Calculated properties

- SnS (Amm2): r²SCAN+rVV10 ΔHf -0.43 eV atom⁻¹ [experiment: SnS (Pnma): formation enthalpy -100 kJ/mol (298 K)]
- Na3MnSc3Se8 (R-3m): r2SCAN ΔHf -1.57 eV atom⁻¹
- Cu3PuSe3 (R-3): r2SCAN ΔHf -0.79 eV atom⁻¹
- CaPt4Zn8 (I4/mmm): r2SCAN ΔHf -0.55 eV atom⁻¹
- KLi2CeCl6 (R3): r²SCAN+U ΔHf -2.32 eV atom⁻¹
- PrCr2Al20 (Fd-3m): r2SCAN ΔHf -0.14 eV atom⁻¹
- Mg8Pd2Au (Immm): r2SCAN ΔHf -0.42 eV atom⁻¹
- Mg30MnFeO32 (P4/mmm): r²SCAN+U ΔHf -2.96 eV atom⁻¹
- Ca2Cu3Al5 (Ibam): r2SCAN ΔHf -0.30 eV atom⁻¹
- TiMoGe4 (Cmmm): r2SCAN ΔHf -0.17 eV atom⁻¹
- Ta3Ru5B2 (P4/mbm): r2SCAN ΔHf -0.58 eV atom⁻¹
- CoNi14Ga (Amm2): r2SCAN ΔHf -0.03 eV atom⁻¹
- Sr5Zn2Bi (I4/mcm): r2SCAN ΔHf -0.44 eV atom⁻¹
- Ca2Pd4Ge3Si (P-4m2): r2SCAN ΔHf -0.70 eV atom⁻¹
- La2Au2Sn (P4/mbm): r2SCAN ΔHf -0.93 eV atom⁻¹
- Ba3Ga2TiO8 (P-3m1): r2SCAN ΔHf -2.81 eV atom⁻¹
- Bi2V3(PO4)6 (P1): r²SCAN+U ΔHf -2.31 eV atom⁻¹
- Na2Nb2(P2O7)3 (P63/m): r2SCAN ΔHf -2.51 eV atom⁻¹
- Zr3MoMn8 (P1): r2SCAN ΔHf -0.06 eV atom⁻¹
- Ti4V2Si3C3 (C2/c): r2SCAN ΔHf -0.79 eV atom⁻¹
- Li2PaMoO6 (P-1): r2SCAN ΔHf -2.74 eV atom⁻¹
- In2Pa2S5 (Cmce): r²SCAN+rVV10 ΔHf -1.34 eV atom⁻¹
- Fe4Ni15Sn (P4/mmm): r2SCAN ΔHf -0.12 eV atom⁻¹
- Cs4Ge(P2S6)2 (C2/c): r²SCAN+rVV10 ΔHf -0.84 eV atom⁻¹